At the LAK on r2SCAN geometries level, a Zn atom (bonded to 4 O at 1.93 to 2.05 Å) in amorphous multicomponent oxide with In, Ga and Zn cations in a mole ratio of 2:1:3 (quenched sample no. 5, free of defects) (remark: such values missed their lab check; a learned potential made the glass) shows a ⁶⁷Zn NQCC (C_Q) of 21.3 MHz.
According to LAK on r2SCAN geometries, a Zn atom (bonded to 4 O at 1.91 to 2.03 Å) in amorphous ternary oxide containing indium and zinc in a mole ratio of 2 to 1 (quenched sample no. 6, free of defects) (remark: such values missed their lab check; a learned potential made the glass; the sign means little, as η is near 1) has a ⁶⁷Zn NQCC (C_Q) of -17.4 MHz.
At the r2SCAN with semicore states level, a Zn atom (bonded to 5 O at 1.89 to 2.47 Å) in amorphous ternary oxide containing gallium and zinc in a mole ratio of 1 to 1 (quenched sample no. 8, free of defects) (remark: such values missed their lab check; a learned potential made the glass; the sign means little, as η is near 1) shows a ⁶⁷Zn NQCC (C_Q) of -19.1 MHz.
According to HSE06 on r2SCAN geometries, a Zn atom (bonded to 4 O; 3.58 Å from the defect) at interstitial H (charge -1; as H on metal; nearest metals Ga at 1.6 Å, Zn at 1.8 Å, Ga at 2.8 Å, Ga at 2.9 Å and In at 3.1 Å) in amorphous multicomponent oxide with In, Ga and Zn cations in a mole ratio of 1:4:1 (remark: such values missed their lab check; a learned potential made the glass; usually not the lowest form at this charge; includes a lasting rearrangement of the glass) has a ⁶⁷Zn NQCC (C_Q) of -23.7 MHz.
According to r2SCAN with semicore states, a Zn atom (bonded to 4 O at 1.94 to 2.02 Å) (the lower in coupling of 2 such) in amorphous ternary oxide containing indium and zinc in a mole ratio of 1 to 5 (quenched sample no. 4, free of defects) (remark: such values missed their lab check; a learned potential made the glass) has a ⁶⁷Zn NQCC (C_Q) of -13.6 MHz.
According to LAK on r2SCAN geometries, a Zn atom (bonded to 4 O at 1.94 to 2.13 Å) (the lower in coupling of 2 such) in amorphous ternary oxide containing gallium and zinc in a mole ratio of 1 to 5 (quenched sample no. 3, free of defects) (remark: such values missed their lab check; a learned potential made the glass) has a ⁶⁷Zn NQCC (C_Q) of 29.0 MHz.
According to LAK on r2SCAN geometries, a Zn atom (bonded to 3 O at 1.85 to 1.90 Å) in amorphous multicomponent oxide with In, Ga and Zn cations in a mole ratio of 1:3:6 (quenched sample no. 8, free of defects) (remark: such values missed their lab check; a learned potential made the glass) has a ⁶⁷Zn NQCC (C_Q) of 60.0 MHz.
According to r²SCAN, a Zn atom (bonded to 4 O; 3.65 Å from the defect) at an O vacancy with one H 4.0 Å away (charge -1; as H on metal; the missing O was bonded to 1 Ga and 2 Zn; the metals nearest to the vacant site are Zn at 1.4 Å, Zn at 1.7 Å, Ga at 2.1 Å, Ga at 3.1 Å and Zn at 3.2 Å) in amorphous ternary oxide containing gallium and zinc in a mole ratio of 1 to 2 (remark: such values missed their lab check; a learned potential made the glass; metals trap two of the electrons, and in HSE06 such forms are almost never as stable as charge +1) has a ⁶⁷Zn NQCC (C_Q) of 19.1 MHz and a ηQ of 0.61.